Computed values

compound; space group; case; theory; remark; result
Ca5Mg(11-20) surface; P-6m2, no. 187; 5.7 Å thick; hybrid DFT (HSE06); -; DOS within ~0.2 eV of EF 1.076 states/eV per atom
LaY2In3; P4/mmm; (110) surface, 10.6 Å film; DFT (r2SCAN); -; DOS within ~0.2 eV of EF 0.674 states/eV per atom
Ca2Pt2Pd2P3; I-4m2, no. 119; -; vdW-DF3-opt2; -; DOS within ~0.2 eV of EF 0.410 states/eV per atom
TaW3(010) surface; Immm, no. 71; 4.5 Å thick; rMS-RPBEl; -; DOS within ~0.2 eV of EF 1.172 states/eV per atom
InAlBSb3; Cm; (010) surface, 6.2 Å film; DFT (PBEsol); -; DOS within ~0.2 eV of EF 0.220 states/eV per atom
Zr2Ni2In; Cmmm, no. 65; -; hybrid DFT (HSE06); -; DOS within ~0.2 eV of EF 0.495 states/eV per atom
Mg3Au2Zn2(100) surface; Cmmm, no. 65; 10.1 Å thick; DFT (r2SCAN); doubtful; DOS within ~0.2 eV of EF 0.307 states/eV per atom
CoPd3(110) surface; P4/mmm, no. 123; 3.8 Å thick; DFT (PBEsol); -; "DOS within ~0.2 eV of EF 1.460 states/eV per atom; largest local magnetic moment (spin contribution) 2.144 Bohr magnetons"
RhCo(101) surface; I41/amd, no. 141; 13.0 Å thick; DFT (r2SCAN); -; "DOS within ~0.2 eV of EF 0.906 states/eV per atom; spin polarization around the Fermi energy -52.53 %; largest local magnetic moment (spin contribution) 2.315 Bohr magnetons"
RhZn2Ga(010) surface; P21/m, no. 11; 8.3 Å thick; TM; -; DOS within ~0.2 eV of EF 0.472 states/eV per atom
Ni2SnSb; -; slab cut parallel to the (010) plane, film thickness ~10 Å, plane indexed on the ordered lattice, Ge replacing the outermost Sn atoms; hybrid DFT (HSE06); -; DOS within ~0.2 eV of EF 0.355 states/eV per atom
SrScIn; -; slab cut parallel to the (100) plane, film thickness ~7 Å, plane indexed on the ordered lattice, Mg replacing the outermost In atoms; hybrid DFT (HSE06); -; DOS within ~0.2 eV of EF 0.831 states/eV per atom